First-principles data

Calculations on cubic CsKLiAlH₆ in F4̄3m with SevenNet-0+D3(BJ) (machine-learned potential) (remark: doubtful: the cell and its end members may not have kept one structure) yield a mixing energy relative to K₂LiAlH₆ and Cs₂LiAlH₆ in the Fm3̄m structure of 13.96 meV atom⁻¹.